Computed values

ordered PbS0.5Se0.5 [R-3m, #166]; DFT-PBEsol; lattice constant a: 4.241 Å; lattice constant c: 20.77 Å; density: 8.092 g/cm³; mean distance to the nearest neighbour: 2.979 Å; shortest distance between two atoms: 2.960 Å
WSeTe [P-6m2, #187], Bi(Se), 1 in 8; DFT (LDA) (remark: doubtful: it includes the strain energy of another functional's geometry); substitution energy: 2.32 eV
Sc4O3Se2S [C2, #5]; DFT-PBE; bulk modulus: 104 GPa
tetragonal SrHfO3 [I4/mcm], (100) surface, 5.8 Å film; DFT-PBEsol (remark: doubtful: it includes the strain energy of another functional's geometry); surface energy: 1.22 J/m2